Calculations on the (010) surface of FeNiB2 [P21/m] (10.6 Å film) with r²SCAN (remark: doubtful: it includes the strain energy of another functional's geometry) yield an E$_{surf}$ of 3.12 J/m^2.

Calculations on Ge$_2$O$_6$Ti(001) [C2, No. 5] (17.6 Å film) with GGA-PBE yield an E$_{surf}$ of 0.43 J/m^2.

With r²SCAN, we obtain for FeSi-type CrSi(001) (4.5 Å film) (remark: doubtful: it includes the strain energy of another functional's geometry) an E$_{surf}$ of 1.85 J/m^2.

With SevenNet-0 (machine-learned potential), we obtain for AlO$_4$Ta(001) [C2/m, No. 12] (12.3 Å film) an E$_{surf}$ of 0.68 J/m^2.

With r²SCAN, we obtain for B2 W$_{0.5}$Mo$_{0.5}$(110) (8.9 Å film) an E$_{surf}$ of 3.27 J/m^2.

With r²SCAN, we obtain for the (110) surface of B11 ZrAg [P4/nmm] (9.7 Å film) an E$_{surf}$ of 1.60 J/m^2.

Calculations on Ge$_2$LaNi$_2$(100) [I4/mmm, No. 139] (8.3 Å film) with PET-OMat-S (machine-learned potential) yield an E$_{surf}$ of 1.14 J/m^2.

Calculations on L12 Ag$_3$Au(111) (7.2 Å film) with EAM (force field) yield an E$_{surf}$ of 0.94 J/m^2.

With PBE+U+D3(BJ), we obtain for cuprite Cu$_2$O(111) (9.8 Å film) (remark: doubtful: it includes the strain energy of another functional's geometry) an E$_{surf}$ of 1.31 J/m^2.

With GGA-PBEsol, we obtain for BiGaInSb(11$\bar{2}$0) [R3m, No. 160] (4.5 Å film) an E$_{surf}$ of 0.33 J/m^2.

Calculations on NiPdSi$_2$(010) [P2$_1$/m, No. 11] (6.8 Å film) with PET-OMat-S (machine-learned potential) yield an E$_{surf}$ of 1.40 J/m^2.

Calculations on ilmenite-type MgO$_3$Sn(0001) (9.3 Å film) with LDA yield an E$_{surf}$ of 1.18 J/m^2.